Simulation summary

| crystal | theory | remark | result |
|---|---|---|---|
| the reaction N2H4* → NH2NH* + H* on N-terminated ε-TaN(10-11) | optB88-vdW//rev-vdW-DF2 | the same calculation in rev-vdW-DF2 missed its lab check | activation barrier from the adsorbed reactant 0.53 eV; energy of the transition state relative to the gas-phase reactant -1.52 eV |
| CH2C(C)CH2* → CH2CC* + CH2* on Al-terminated Al3Ta(110) | rev-vdW-DF2 | this method missed its lab check | activation barrier from the adsorbed reactant 1.46 eV |
| the reaction cyclo[C(CC)CCCHCHCH]* → CCHCHCHC(C)CC* on Mo(321) | optB88-vdW//rev-vdW-DF2 | the same calculation in rev-vdW-DF2 missed its lab check | activation barrier from the adsorbed reactant 0.97 eV |
| Ti(C2H5)Br3* -> Ti(C2H4)Br3* + H* on γ-TiAl(110) with Al termination | optB88-vdW//rev-vdW-DF2 | the same calculation in rev-vdW-DF2 missed its lab check; further bonds break past the saddle | activation barrier from the adsorbed reactant 0.95 eV |
| breakdown of CCCC already adsorbed on Al/Rh-terminated RhAl(110) into CCC* and adsorbed C | optB88-vdW//rev-vdW-DF2 | the same calculation in rev-vdW-DF2 missed its lab check | activation barrier from the adsorbed reactant 2.27 eV |
| conversion of the ring species cyclo[C(CC)CCC(CH2)CHCH]* to cyclo[C(CC)CCC(CH)CHCH]* with release of H* onto Ru(10-15) | r2SCAN+rVV10//rev-vdW-DF2 | the same calculation in rev-vdW-DF2 missed its lab check | activation barrier from the adsorbed reactant 0.80 eV |
| Ir(cyclo-CCH2CH2CHCHCH2CH2CH)* → Ir* + cyclo-CCH2CH2CHCHCH2CH2CH* on Ir(211) | RPBE//rev-vdW-DF2 | a much lower path may exist | activation barrier from the adsorbed reactant 1.71 eV |
| CH3CH(CH2)NCHCHNCH(CH3)CH3* ⟶ CH3CH(CH3)NCHCHNC(CH2)CH3* + H* at the Ni-terminated (100) facet of δ-phase Ni2Si (lattice constants b < a < c) | rev-vdW-DF2 | this method missed its lab check | activation barrier from the adsorbed reactant 0.68 eV |